Crystal & Symmetry & Case & Method & Remark & Result \\
\hline
uncovered (0001) face of ruthenium & - & band of the symmetric C-H stretch of CH3 bonded to C (one mode per cell) at the reacting site before the step Et* + H* → C2H6 (earlier: C2H6 dissociates at a bond to H), 1.0 nm² surface cell & r2SCAN+rVV10 & such values missed their lab check in r2SCAN+rVV10 & harmonic frequency 2998 cm^-1; anharmonic wavenumber estimated from a Morse potential 2867 cm^-1; harmonic frequency ω of the deuterated analog (D for H) 2154 cm^-1 \\
diamond cubic Si & Fd-3m & Mg on Si's site, net spin 1 μB at charge -1 and 0 μB at charge -2 & HISS & such values missed their lab check & photoluminescence linewidth at 0 K for recombination of a conduction-band electron with the defect in charge state -1 0.18 eV; emission FWHM at 0 K for hole capture in charge state -2 0.17 eV \\
clean RuAl(110) slab & - & surface Ru atom (bonded to 6 Al and 4 Ru, and to S of the adsorbate; 0.1 Å above the adsorbate-free surface's top heavy atom; one of 2 alike) beside intact adsorbed MeSH, adsorbed at an areal density of 1.00/nm² & r2SCAN ΔSCF on r2SCAN+rVV10 geometries & its lab check passed, but had no case like this; at best metastable, as a reacted form is lower & E$_{B}$(Ru 3d5/2) − E$_{B}$(substrate Ru 3d5/2) 0.23 eV; initial-state part of BE(Ru 3d5/2) − BE(substrate Ru 3d5/2) 0.30 eV; final-state term of ΔE$_{B}$(Ru 3d5/2) relative to the substrate peak -0.07 eV \\
CHCC(C)CHCHC on Ir(211) & - & - & rev-vdW-DF2 & - & adsorbate net charge from Bader charge analysis -0.86 e; ΔΦ upon adsorption (1 adsorbate per 1.09 nm²) -0.67 eV; highest harmonic wavenumber of the adsorbate 3077 cm^-1 \\